{"formula": "GeLi₂MgTe₄", "sg": "I4̄", "xc": "HSE06", "volume [Å³/atom]": 31.3}
{"formula": "AgAlHg₂S₄", "sg": "I4̄2m", "xc": "r2SCAN", "volume [Å³/atom]": 23.5}
{"formula": "B3 beryllium telluride", "case": "start: r²SCAN", "measured": "smallest direct gap 4.2 eV", "xc": "G0W0@r²SCAN", "least direct gap by G0W0 from r2SCAN [eV]": 5.07, "excess of the least direct gap over the band gap by G0W0 from r2SCAN [eV]": 1.82}
{"formula": "Ca₃LiTe₄", "sg": "Pm3̄m", "case": "(110) face", "xc": "r²SCAN+rVV10", "surface energy [J/m2]": 0.45}